{"compound": "hexagonal erbium(III) hydride", "method": "r2SCAN meta-GGA", "interband ε2 (0.5 eV)": 0.00, "interband ε2 (0.75 eV)": 0.00, "interband ε2 (1 eV)": 0.00, "interband ε2 (1.25 eV)": 0.00, "interband ε2 (1.5 eV)": 0.01, "interband ε2 (2 eV)": 0.47}